1. CsPb$_{2}$LaF$_{8}$ (space group P$\bar{3}$m1): HSE06 hybrid DFT calculated band-gap energy 5.98 eV
2. ZrTiPb (space group I4/mmm), treated as non-magnetic: r2SCAN meta-GGA mean atomic volume 21.6 Å³/atom